formula	symmetry	case	theory	result
As3 Cu2 P1 Y2 Zn2	Cm, no. 8	biaxial ε<sub>∥</sub> = -1%, (001) plane	DFT-r2SCAN	distance from Y to its farthest first-shell neighbor 3.548 Å; ε<sub>zz</sub> (z normal to the (001) plane) 1.081 %
Ge3 Rh5	Cmmm, no. 65	in the unit cell of Rh<sub>5</sub>Sn<sub>3</sub>	rev-vdW-DF2	near-Fermi-level density of states (DOS, window half-width ≈ 0.2 eV) 0.521 states/eV per atom